At the r2SCAN with semicore states level, a Zn atom (bonded to 4 O at 1.91 to 2.00 Å) in Ga-Zn-O in the amorphous phase (Ga:Zn at. ratio 1:5) (pristine, quenched model 3) (remark: such values missed their lab check; a learned potential made the glass) shows a quadrupole coupling C_Q of ⁶⁷Zn of 24.9 MHz.
According to LAK on r2SCAN geometries, a Zn atom (neighbours O at 1.94, 1.96 and 2.03 Å; H at 1.70 Å; nearest metal Zn at 3.00 Å; 1.7 Å from the defect) at an O vacancy holding one H (charge -1; as H on metal; the missing O was bonded to 2 In and 2 Zn; nearest metals Zn at 1.8 Å, In at 2.3 Å, In at 2.4 Å, Zn at 2.7 Å and Zn at 3.6 Å) in In-Zn-O in the amorphous phase (In:Zn at. ratio 1:5) (remark: such values missed their lab check; a learned potential made the glass; it may ionize in a larger cell; metals trap two of the electrons, and in HSE06 such forms are almost never as stable as charge +1) has a quadrupole coupling C_Q of ⁶⁷Zn of 13.1 MHz and a field-gradient asymmetry η of 0.65.
At the LAK on r2SCAN geometries level, a Zn atom (bonded to 4 O; 3.41 Å from the defect) at an O vacancy (charge 0; the missing O was bonded to 1 In and 2 Zn; nearest metals Zn at 1.6 Å, Zn at 1.6 Å, In at 1.9 Å, Zn at 3.3 Å and Zn at 3.4 Å) in In-Zn-O in the amorphous phase (In:Zn at. ratio 1:2) (remark: such values missed their lab check; a learned potential made the glass) shows a quadrupole coupling C_Q of ⁶⁷Zn of -26.8 MHz.
According to LAK on r2SCAN geometries, a Zn atom (bonded to 4 O at 1.99 to 2.10 Å) in In-Zn-O in the amorphous phase (In:Zn at. ratio 1:3) (pristine, quenched model 5) (remark: such values missed their lab check; a learned potential made the glass; the sign means little, as η is near 1) has a quadrupole coupling C_Q of ⁶⁷Zn of -16.2 MHz.
At the HSE06 on r2SCAN geometries level, a Zn atom (bonded to 4 O; 2.86 Å from the defect) at interstitial H (charge +1; as a hydroxyl; nearest metals Ga at 2.2 Å, Ga at 2.4 Å, Zn at 2.5 Å, Zn at 2.7 Å and Zn at 2.9 Å) in Ga-Zn-O in the amorphous phase (Ga:Zn at. ratio 1:2) (remark: such values missed their lab check; a learned potential made the glass) shows a quadrupole coupling C_Q of ⁶⁷Zn of -29.4 MHz.
At the LAK on r2SCAN geometries level, a Zn atom (bonded to 4 O at 1.94 to 2.03 Å) in In-Zn-O in the amorphous phase (In:Zn at. ratio 2:1) (pristine, quenched model 4) (remark: such values missed their lab check; a learned potential made the glass) shows a quadrupole coupling C_Q of ⁶⁷Zn of 11.3 MHz.
According to HSE06 on r2SCAN geometries, a Zn atom (bonded to 3 O; to 4 O without the defect; 3.72 Å from the defect) at an O vacancy holding one H (charge -1; as H on metal; the missing O was bonded to 2 Ga and 2 Zn; nearest metals Ga at 1.8 Å, Zn at 2.1 Å, Zn at 2.1 Å, Ga at 2.4 Å and Ga at 3.3 Å) in amorphous Ga-Zn oxide (Ga:Zn = 2:1) (remark: such values missed their lab check; a learned potential made the glass; metals trap two of the electrons; includes a lasting rearrangement of the glass) has a quadrupole coupling C_Q of ⁶⁷Zn of 56.8 MHz.
According to HSE06 on r2SCAN geometries, a Zn atom (bonded to 4 O; 3.62 Å from the defect) at interstitial H (charge +1; as a hydroxyl; nearest metals Zn at 2.6 Å, Ga at 2.8 Å, In at 2.8 Å, In at 2.8 Å and Ga at 2.9 Å) in amorphous multicomponent oxide with In, Ga and Zn cations in a mole ratio of 2:1:3 (remark: such values missed their lab check; a learned potential made the glass; includes a lasting rearrangement of the glass) has a quadrupole coupling C_Q of ⁶⁷Zn of -29.9 MHz.
At the HSE06 on r2SCAN geometries level, a Zn atom (bonded to 4 O; 4.00 Å from the defect) at interstitial H (charge +1; as a hydroxyl; nearest metals Zn at 2.4 Å, Zn at 2.4 Å, Zn at 2.5 Å, Ga at 2.6 Å and Zn at 2.6 Å) in amorphous multicomponent oxide with In, Ga and Zn cations in a mole ratio of 1:3:6 (remark: such values missed their lab check; a learned potential made the glass) shows a quadrupole coupling C_Q of ⁶⁷Zn of -15.4 MHz.
At the LAK on r2SCAN geometries level, a Zn atom (bonded to 4 O; to 5 O without the defect; 3.97 Å from the defect) at interstitial H (charge -1; as H on metal; nearest metals Ga at 1.6 Å, Zn at 1.7 Å, Zn at 2.7 Å, Ga at 2.7 Å and Ga at 3.2 Å) in Ga-Zn-O in the amorphous phase (Ga:Zn at. ratio 1:1) (remark: such values missed their lab check; a learned potential made the glass; usually not the lowest form at this charge; includes a lasting rearrangement of the glass) shows a quadrupole coupling C_Q of ⁶⁷Zn of 15.0 MHz.
According to HSE06 on r2SCAN geometries, a Zn atom (bonded to 4 O; 3.80 Å from the defect) at an O vacancy holding one H (charge -1; as H on metal; the missing O was bonded to 2 Ga and 1 Zn; nearest metals Ga at 1.5 Å, Ga at 1.7 Å, Zn at 2.1 Å, Zn at 3.2 Å and Zn at 3.4 Å) in amorphous multicomponent oxide with In, Ga and Zn cations in a mole ratio of 1:1:2 (remark: such values missed their lab check; a learned potential made the glass; metals trap two of the electrons, and in HSE06 such forms are almost never as stable as charge +1) has a quadrupole coupling C_Q of ⁶⁷Zn of -38.1 MHz.
According to HSE06 on r2SCAN geometries, a Zn atom (bonded to 4 O; 3.26 Å from the defect) at an O vacancy with one H 4.2 Å away (charge +1; as H on metal; the missing O was bonded to 3 In and 1 Zn; the metals nearest to the vacant site are In at 2.0 Å, In at 2.3 Å, In at 2.5 Å, Zn at 2.6 Å and Zn at 2.6 Å) in In-Zn-O in the amorphous phase (In:Zn at. ratio 1:1) (remark: such values missed their lab check; a learned potential made the glass) has a quadrupole coupling C_Q of ⁶⁷Zn of -20.6 MHz.